DFT results

Within HISS, Ca1 P1 Pd2 Sb1 (space group I4mm) is found to have a computed energy gap of 0.00 eV.
Ag2 Al1 In1 O4 (space group P3̄m1) was studied in LDA (VWN), where its computed energy gap equals 0.69 eV.
Within HSE06 hybrid DFT, Na1 Se1 (space group C2/m) is found to have a computed energy gap of 1.71 eV.
Ca1 Fe1 Pt1 Si2 (space group I4̄m2) was studied in optPBE-vdW, where its computed energy gap equals 0.00 eV.
Within r2SCAN meta-GGA, Ba1 O6 Pb1 W1 (space group P312) (P = 2 GPa) is found to have a computed energy gap of 1.77 eV.
Within HSE06 hybrid DFT, Hg2 In1 K1 Se4 (space group I222) is found to have a computed energy gap of 2.22 eV.
Within HSE06 hybrid DFT, CuIn4Sb (space group C2/m) is found to have a computed energy gap of 0.00 eV.
Within r²SCAN0, Br6 Cd1 Rb1 Y1 (space group P312) is found to have a computed energy gap of 5.71 eV.
Within r2SCAN meta-GGA, Al2 Hf1 V1 (space group P4/mmm) is found to have a computed energy gap of 0.00 eV.
Ge1 N4 Si1 Zn2 (space group I4̄2m) ([001] axis strained uniaxially by -1%) was studied in GW (G₀W₀@r²SCAN), where its computed energy gap equals 3.40 eV.
Within PBE0, Ag1 Se2 Y1 (space group Pmm2) (remark: doubtful: the step to a band edge, which was taken from another method's bands, may not hold here) is found to have a computed energy gap of 1.32 eV.
ordered Ga₀.₂₅Al₀.₇₅ (space group Cmmm) was studied in r2SCAN meta-GGA, where its computed energy gap equals 0.00 eV.
Within r²SCAN+rVV10, chalcopyrite AgGaS₂ (-1.5% biaxial strain parallel to (110)) is found to have a computed energy gap of 1.55 eV. Experimentally, unstrained AgGaS2 (I-42d) has a band gap of 2.62 eV (298 K).
Within r²SCAN+SOC, Au3 Bi2 Cs1 K2 (space group R3̄m) is found to have a computed energy gap of 0.87 eV.
ordered Zr₀.₂₅Hf₀.₇₅N (space group I4/mmm) was studied in HSEsol, where its computed energy gap equals 0.00 eV.
Within HSE06 hybrid DFT, Mg1 Se2 Te2 Zn3 (space group P3m1) is found to have a computed energy gap of 1.68 eV.
Fe1 La1 O9 Ru2 Sr2 (space group P3̄m1) was studied in HSE06 hybrid DFT, where its computed energy gap equals 0.00 eV.
CsMgAuTe2 (space group Cmme) was studied in HSE06 hybrid DFT, where its computed energy gap equals 2.86 eV.
Ir1 Nb1 Sn1 (space group F4̄3m) was studied in PBEsol+DMFT, where its computed energy gap equals 0.66 eV.
Within r²SCAN0+SOC, Ba4SeS2Te (space group Pmmm) (+1.5% uniaxial strain along [001]) is found to have a computed energy gap of 3.33 eV.
Cd1 S3 Se2 Zn4 (space group R3m) (using the MgZn₄S₃Se₂ cell parameters) was studied in HSE06 hybrid DFT, where its computed energy gap equals 2.40 eV.
Within MS1, In2 Ni1 (space group P4/mmm) is found to have a computed energy gap of 0.00 eV.
As3 Mg1 O6 Rb1 (space group R3) was studied in DFT-LDA, where its computed energy gap equals 3.59 eV.
Within rVV10, HfMoS3Te (space group P3m1) (+0.8% biaxial strain in the (0001) plane) is found to have a computed energy gap of 0.00 eV.